| formula | space group | case | method | remark | result |
|---|---|---|---|---|---|
| TaAl3 | No. 139 | D022 structure, under a constant hydrostatic pressure of 8 GPa, in tension along [100], other stresses relaxed, stress and strain counted from the hydrostatic state | r²SCAN | past the first instability in r2SCAN | lateral strain in the [010] direction at 17.5% elongation -19.1 % |
| GaAs | - | Ga on the As site adjacent to H in an interstitial position, net spin 0 μB at charge +1 and 1 μB at charge 0 | HISS | the spin is unsure; such values missed their lab check | vertical photoluminescence energy for electron capture at charge +1 0.75 eV; vertical photoionization energy for electron emission from charge state 0 1.71 eV; vertical photoionisation energy for hole release from charge state +1 0.97 eV |
| bare tetragonal SrTiO3(001), TiO2-ended | - | etch step CHF3(g) → CHF2 (on 1 O and 1 Ti) + F (on 1 Ti) (CHF3 breaking its C-F bond), 1.21 nm² cell | r2SCAN+rVV10 | - | Bader charge of the reacting Ti at the TS 2.35 e; Bader charge of the reacting O at the TS -1.26 e; Bader charge of the reacting C at the TS 1.63 e; Bader charge of the reacting F at the TS -0.68 e |
| In2O3 in the amorphous phase | - | O atom (bonded to 3 In; 3.42 Å from the defect) at interstitial H (charge +1; as a hydroxyl; nearest metals In at 2.6 Å, In at 2.7 Å, In at 2.8 Å, In at 2.9 Å and In at 2.9 Å) | r²SCAN | not checked against measurements; a learned potential made the glass; without the cell's charged background, about 0.2 eV higher per unit of positive charge; with the core hole its sign may differ | initial-state contribution to the O 1s binding energy shift from the average over O atoms in the defect-free film 0.05 eV; initial-state oxygen 1s core-electron binding energy minus that of the same atom without the defect 0.25 eV |
| Zn diffusion along the Σ5 (001) twist grain boundary in fcc Cu | - | - | RPBE | the same calculation in r2SCAN missed its lab check | energy change on segregation from the lowest-energy site in bulk Cu (negative if energetically favourable) -0.11 eV |
| Al7BN8 | No. 8 | C incorporated on the Al sublattice, an ordered alloy, on the 4b site with 4 N neighbours at a mean 1.90 Å | DD-RSH-CAM | this method missed its lab check | (3-/-) thermodynamic transition level above the valence band edge 4.81 eV; (3-/-) thermodynamic transition level below the conduction band edge 1.09 eV |
| near-interface Si dangling bond with three Si back-bonds at Al2O3/Si(001) | - | 0.9 Å into the Si from interface 1, the upper (001) face of Si against Al2O3, total charge -1, reaction: Si-H + H in a bond of the channel → bare Si + H2 | HSE06 | one path at one site in one model; the atom ends bonded to another, not bare; the bonds that change differ from those named; the products have a lower arrangement; this method missed its lab check | back-reaction barrier, Eb,rev 1.12 eV; reaction energy, ΔE 0.94 eV |
| gaseous TiClI | - | name: chloroiodotitanium | binary-encounter-Bethe (BEB) theory on Hartree-Fock orbitals with an ωB97M-V threshold | not checked against measurements | electron-impact TICS at 10 eV 0.133 Å²; electron-impact TICS at 12 eV 1.02 Å²; electron-impact TICS at 15 eV 3.19 Å²; electron-impact TICS at 20 eV 6.28 Å²; electron-impact TICS at 30 eV 9.67 Å²; electron-impact TICS at 50 eV 11.8 Å² |
| InAl3As4 | No. 215 | vanadium incorporated on the In sublattice, an ordered alloy | DD-RSH-CAM | - | nearest-neighbour V–As distance, charge state 0 2.50 Å; magnitude of the V displacement from its lattice site for defect charge 0 0.01 Å; nearest-neighbour V–As distance, charge state -1 2.55 Å; magnitude of the V displacement from its lattice site for defect charge -1 0.13 Å |
| CH3CH(CH3)NCCH3 on the Ni/Si-terminated NiSi(010) surface (b < a < c setting) | - | - | optB88-vdW//rev-vdW-DF2 | the same calculation in rev-vdW-DF2 missed its lab check | formation energy referenced to gas-phase CH4, NH3 and H2 2.65 eV |
| TiAlN2 | No. 141 | Cd incorporated on the N sublattice, an ordered alloy | r²SCAN | not checked against measurements | Cd impurity formation energy, referenced to bulk Cd and N2 13.22 eV |
| amorphous In-Ga-Zn oxide (In:Ga:Zn = 1:2:1) | - | O atom (bonded to 2 In, 1 Ga and 1 Zn; 2.23 Å from the defect) at interstitial H (charge -1; as a hydroxyl; nearest metals Zn at 2.2 Å, Ga at 2.2 Å, In at 2.7 Å, Zn at 2.8 Å and Ga at 3.1 Å) | r²SCAN | such values missed their lab check; a learned potential made the glass; metals trap two of the electrons, and in HSE06 such forms are almost never as stable as charge +1; the sign means little, as η is near 1 | nuclear quadrupole coupling constant C_Q of ¹⁷O 2.52 MHz; asymmetry parameter η of the electric field gradient tensor 0.96 |
| α-Al2O3 | R-3c | interstitial Mo, net spin 1 μB at charge +1 and 0 μB at charge 0 | HSE06 | such energies were too low in their lab check | vertical photoluminescence energy for electron capture at charge +1 1.02 eV; vertical photoionization energy for electron emission from charge state 0 3.23 eV; vertical optical emission energy, defect to valence band, charge 0 before capture 4.88 eV; vertical photoionisation energy for hole release from charge state +1 7.10 eV |
| TaN(100) (cubic, clean, distorted) | - | N atom (bonded to 2 N, and to Ta of the surface) of intact adsorbed benzotriazole, coverage 0.65 per nm² | r2SCAN+rVV10 | the thin slab distorts; the surface is metastable, as it has a lower form | minimum bond distance r_min(N–N) 1.44 Å; largest bond length d(N–N) 1.51 Å; adsorbate–surface N–Ta bond length 2.11 Å; height relative to the topmost heavy atom of the surface before adsorption 1.3 Å |
| Al(C2H5)3(ads) on Al3Ti(110) (Al-term., 7.1 CH3/nm² preadsorbed) | - | 1.4 nm² cell | optB88-vdW//rev-vdW-DF2 | the same calculation in rev-vdW-DF2 missed its lab check on clean surfaces; it may split as it lands; the layer has a lower arrangement that the search missed; the search may have missed a lower arrangement of the layer; the layer is metastable | ΔE_ads (negative for stable adsorption) -0.84 eV |
| the aqueous cleavage of the Si-O bond of Si(OH)3-OSi(OH)2F (a cluster model of SiO2) by HF with H3O⁺ | - | 3 further explicit waters, etchant at 1 mol/L, its parts already together, associative path | LC-ωPBE-D3(BJ)/SMD//B3LYP-D4 | this method missed its lab check; the change with temperature is unreliable; a lower path may exist | base-10 logarithm of the per-bond Eyring rate in s⁻¹ at 80 °C and a pre-associated etchant concentration of 1 mol L⁻¹ 1.2 |
| zinc-blende SiGe | - | F in an interstitial position adjacent to O in an interstitial position, an ordered alloy, charge +1, Cs symmetry, local vibrational mode: the 2nd highest of 5, mainly a stretch of Si-F | r²SCAN | - | harmonic vibrational frequency 693 1/cm; harmonic wavenumber for a supercell of 64 lattice sites with single-k-point sampling 693 1/cm; wavenumber ν̃ in the harmonic approximation (Si-30 replacing one Si-28 atom 1.61 Å away from the defect's O) 685 1/cm |
| hydroxyl-covered monoclinic HfO2(-111) with OH densities of 2.3 nm⁻² (terminal) and 2.3 nm⁻² (bridging) | - | Sn atom (in C4H13N2OSn; bonded to 2 N and O, and to 2 O of the surface) of the adsorbed product of the step O-Sn(NMe2)3* + H2O → O-Sn(NMe2)2(OH)* + HNMe2 (earlier: Sn(NMe2)4 binds at O-H and loses NMe2 as HNMe2), coverage 0.76 per nm² | PBEsol ΔSCF on r2SCAN+rVV10 geometries | its lab check passed, but had no case like this; its calibration, in a metal, may not carry over; the product may have lower forms | Sn 3d5/2 core ionization energy (relative to the vacuum level of the surface with no adsorbate, calibrated using one experimental peak) 491.42 eV |
| the aqueous conversion of [NbO(C3H2O4)(C3H3O4)(H2O)2] (pentagonal bipyramidal, singlet, ligand bound by 4 carboxyl O, protonated at carboxyl O) to [NbO(C3H3O4)(C3H4O4)(OH)2] (octahedral, singlet, ligand bound by 3 carboxyl O, protonated at carboxyl O ×3) | - | balanced by liquid water; ligand, in any protonation state: malonate | ωB97M-V/SMD//B3LYP-D4 with 12 explicit outer waters and a learned potential's vibrations | not checked against measurements; unsure by about 10 kJ/mol | ΔG°(25 °C) 16.0 kJ mol⁻¹ |
| bixbyite-structure Y2O3(111) surface hydroxylated with 3.1 bridge-bonded OH per nm² | - | reaction O-H* + AlMe3 → O-AlMe2* + CH4 (first ligand exchange), 1.94 nm² cell | RPBE//r2SCAN+rVV10 | r2SCAN+rVV10 missed its lab check on barriers; a lower path may exist | activation barrier relative to the adsorbed state 1.16 eV; saddle-point energy relative to the separated reactants -0.07 eV; reverse activation energy from the adsorbed products 1.11 eV |
| Ge(100) 2×1 with both atoms of every dimer bearing one H, after 2.3 HCl per nm² have adsorbed | - | 1.28 nm² cell | r2SCAN+rVV10 | a rebuilt layer, which a real surface needn't reach; from a provisional projection | average ICOHP of the H-Ge bonds for added H coordinated to 1 Ge -6.05 eV; mean H-Ge bond order (ICOBI) for added H bonded to 1 Ge 0.93 |
| Al2SbAs | No. 115 | Ba incorporated on the Al sublattice, an ordered alloy | G0W0@r2SCAN + r2SCAN+rVV10 relaxation energies | spin-orbit coupling matters here, and is left out; a doubtful quasiparticle; not converged with the cell's size; not checked against measurements | (-/0) thermodynamic transition level above the valence band edge 0.70 eV |
| gas-phase oxidative addition Ir(EtCp)(CO) + Si2H6 → Ir(EtCp)(SiH3)2(CO) | - | - | PBE0-D3(BJ)//ωB97X-D3(BJ) | the same calculation in ωB97M-V missed its lab check on transition metals' reaction enthalpies; strong spin-orbit coupling is left out | ΔH_rxn at 298 K -347.0 kJ mol⁻¹ |
| free-standing TiO2 in the rutile structure (P42/mnm, (100) slab, thickness = 6 cation layers) | - | 2×2 cell, with 5 HF taken up on each face per 54 Å² cell | PBEsol on r2SCAN+rVV10 geometries | not checked against measurements | surface energy σ (mean of both faces, relative to the crystal and free HF at 0 K) -0.94 J/m^2; energy of adsorption on the initially bare film, per HF (negative when energetically favoured) -1.183 eV |